Simulation summary

formula & space group & system & theory & result \\
\hline
Sr2BaAl & P4mm & on the lattice of Sr2CaAl & GGA-PBEsol & ⟨d$_{NN}$⟩ 3.463 Å; average nearest-neighbor distance at the 13-coordinate Ba site 3.828 Å \\
MgYAu$_{2}$Cd$_{2}$ & P$\bar{3}$m1, no. 164 & +1.5% equibiaxial strain in (0001), other strain components zero & r²SCAN & ⟨d$_{NN}$⟩ 2.907 Å; shortest Cd–neighbor distance in the first coordination shell 2.780 Å; maximum first-shell bond length around cadmium 3.500 Å \\
ZnAu$_{2}$Al & P4/mmm, no. 123 & constrained to the MgAu$_{2}$Al lattice & r²SCAN & ⟨d$_{NN}$⟩ 2.788 Å; average nearest-neighbor distance at the 8-coordinate Zn site 2.788 Å \\
Ta$_{3}$Cr & Immm, no. 71 & constrained to the V$_{3}$Cr lattice & r²SCAN & ⟨d$_{NN}$⟩ 2.479 Å; average nearest-neighbor distance at the 14-coordinate Ta site 2.719 Å \\